r2SCAN run on (11-20)-oriented rhombohedral BiCsSTe surface (R3m), 13.0 Å film finished: surface energy = 0.21 J/m^2
PBEsol run on Sc2TiRh3 (P4/mmm), (101) surface, 11.9 Å film finished: surface energy = 2.23 J/m^2
HSE06 run on (110)-oriented tetragonal AgPd2V surface (P4/mmm), 7.8 Å film (remark: doubtful: it includes the strain energy of another functional's geometry) finished: surface energy = 1.37 J/m^2
PBEsol run on Be3ZnCd2Se3Te3 (P31m), (10-10) surface, 12.2 Å film finished: surface energy = 0.34 J/m^2
MEAM (force field) run on (11-20)-oriented hexagonal FeMn surface (P-6m2), 7.3 Å film finished: surface energy = 1.92 J/m^2
PET-OMat-S (machine-learned potential) run on Mo6Ag (Fmmm), (010) surface, 4.4 Å film finished: surface energy = 2.18 J/m^2
HSE06 run on (111)-oriented vacancy-ordered double perovskite Br6Cs2Te surface, 18.8 Å film finished: surface energy = 0.05 J/m^2
PBEsol run on (11-20)-oriented trigonal Cr2SbTe6 surface (P-31m), 10.5 Å film (remark: not the ground state) finished: surface energy = 0.55 J/m^2
PET-MAD-S 1.6 (machine-learned potential) run on (111)-oriented cubic Cl6Fr2Ta surface (Fm-3m), 12.0 Å film finished: surface energy = 0.12 J/m^2
PBEsol run on GdB2 (P6/mmm), (11-20) surface, 6.5 Å film finished: surface energy = 2.02 J/m^2
PBEsol run on (001)-oriented tetragonal In5Rh2Zn surface (P4_2/m), 3.6 Å film finished: surface energy = 1.32 J/m^2
r2SCAN run on (110)-oriented rocksalt CeN surface, 8.8 Å film finished: surface energy = 1.82 J/m^2
r2SCAN run on MgTiAu4 (Cmmm), (010) surface, 8.6 Å film finished: surface energy = 1.62 J/m^2
PBEsol run on (010)-oriented orthorhombic Cr5V surface (Cmmm), 6.0 Å film finished: surface energy = 3.68 J/m^2
SevenNet-0 (machine-learned potential) run on Rb2MgHF3 (Immm), (100) surface, 4.0 Å film finished: surface energy = 0.27 J/m^2
mBEEF run on (11-20)-oriented rhombohedral Ba2NiP surface (R3m), 4.1 Å film (remark: doubtful: it includes the strain energy of another functional's geometry) finished: surface energy = 0.41 J/m^2